Calculated properties

[DFT (r2SCAN)] monoclinic LiSr3IrO6(110) slab [C2/c], O termination above LiSr, from the bulk band edges: IP = 3.81 eV
[DFT (r2SCAN)] triclinic Li2CuW2O8(101) slab [P-1], Li termination above O and O, from the bulk band edges: IP = 6.23 eV
[hybrid DFT (HSE06)] monoclinic KGdGeS4(001) slab [P21], K termination above S, from the bulk band edges: IP = 4.75 eV
[r²SCAN+rVV10] Cs3Zr7BCl20 [R-3c], (0001) surface, ending in Cl over ZrCl7 (out of ZrCl12) and 3 Zr, from the bulk band edges: IP = 5.88 eV